Computed values

Calculations on Pr₄N₂Te₃ [Pnma] with r2SCAN+rVV10 yield a principal EFG component Vzz at the N site of -1.36 ×10²¹ V/m², an asymmetry parameter η of the N EFG tensor of 0.19, a N quadrupolar coupling constant CQ (absolute value) of 0.672 MHz and a highest zero-field quadrupole resonance frequency of the N nuclei of 0.536 MHz.